Ru 4-atom cluster supported on TiN(111) with a complete NH layer occupying the next layer of N sites (unreacted with the surface) was studied in r²SCAN+rVV10 (remark: this method missed its lab check; rests on an intact structure that is metastable against reacting with the surface; an idealized termination; the flat form isn't level), where its energy of the heaped or upright form less the flat-lying form equals -2.19 eV.

a two-atom system of uncharged Na and Br in free space (lowest electronic state found, classical scattering by the repulsive part of the potential, Br striking Na at rest, by laboratory energy) was studied in scalar-relativistic r²SCAN (remark: not checked against measurements), where its stopping cross section due to elastic nuclear collisions at 448 eV equals 481 eV Å², its stopping cross section due to elastic nuclear collisions at 1343 eV equals 830 eV Å², its stopping cross section due to elastic nuclear collisions at 4476 eV equals 1370 eV Å² and its stopping cross section due to elastic nuclear collisions at 13427 eV equals 1860 eV Å².

Within r²SCAN-D4//ωB97X-D3(BJ), the gas-phase dissociative electron attachment e⁻ + CF3COMe → CF3C(O)CH2 + H⁻ (parent molecule: 1,1,1-trifluoroacetone) (remark: not checked against measurements) is found to have a thermochemical threshold E_th(0 K) of 3.16 eV.

perovskite SrTiO3 with 3 Ca for Sr in 8 formula units (one quasi-random cell, stress-free) was studied in r²SCAN+rVV10 (remark: not checked against measurements; the perovskite cell's tilts and polarity may come from its cation order), where its E − 0.625 E(perovskite SrTiO3) − 0.375 E(perovskite CaTiO3) equals 69.5 meV per formula unit.

CrB-type SrGe (axes c < a < b) was studied in PBEsol + Boltzmann transport with electron-phonon scattering (remark: the same calculation in r2SCAN missed its lab check on Hall coefficients for a constant mean free path; so anisotropic that a polycrystal's value can lie far from the mean), where its ordinary Hall coefficient for B ∥ a and ω_cτ ≪ 1 at 295 K (R_H < 0 for electrons) equals -9.36 ×10⁻¹⁰ m³/C, its ordinary low-field Hall coefficient R_H for B ∥ b at 295 K (negative for electrons) equals 12.0 ×10⁻¹⁰ m³/C, its ordinary weak-field Hall coefficient at 295 K with the field along the c axis (negative for electron-like carriers) equals -8.53 ×10⁻¹⁰ m³/C, its orientation-averaged normal Hall coefficient at 295 K (low field, negative for n-type conduction) equals -1.95 ×10⁻¹⁰ m³/C and its lattice-scattering-limited Hall mobility at 295 K based on averages over directions equals 5.5 cm2/V·s.

Interstitial Cl in Mo (Im-3m) was studied in r2SCAN, where its relaxation volume V_rel calculated with a supercell of 216 lattice sites equals 20.5 Å^3, its shortest defect–Mo distance equals 2.18 Å and its Bader charge on the Cl point-defect atom equals -0.99 e.

Within transition-state theory on HSE06-D3(BJ)//r²SCAN+rVV10, the reaction O-H* + Hf(NMe2)4 → O-Hf(NMe2)3* + HNMe2 (Hf(NMe2)4 = tetrakis(dimethylamido)hafnium) at a full inhibitor layer of dichlorodimethylsilane (bound by SiMe2Cl2 + H* → SiC2H6Cl* + HCl; 2.8 per nm²), less one molecule per cell, on non-crystalline SiO2 with 4.1 surface OH groups per square nanometer (1.45 nm² cell, gas at 10 Pa) (remark: not checked against measurements; from a constrained structure, not a true saddle; one patch of a glass that a learned potential made; the slab has a lower form; with estimated vibrations) is found to have an E_a(from adsorbed state, 250 °C) in the Arrhenius rate law of 0.23 eV, a log10 of the forward rate constant from the adsorbed state (s⁻¹) at 250 °C of 7.7, a log10(k_−1/s⁻¹) for the reverse step at 250 °C of 2.4 and a log10 of the reactive uptake coefficient at 250 °C of -3.8.

Within r²SCAN+rVV10, a single Ir adatom on Ir(111) with a 3:1 Ir:Sn mixed surface layer (remark: the added element's arrangement is assumed) is found to have an adatom–Ir bond length (shortest) at the most stable site of 2.49 Å, a vertical adatom height in the most favourable adsorption site, referenced to the clean surface's outermost atom of 1.42 Å, a Bader charge in the ground-state adsorption site of -0.20 e and an abs(m_s) of the adatom from Hirshfeld partitioning, lowest-energy adsorption site of 0.89 μB.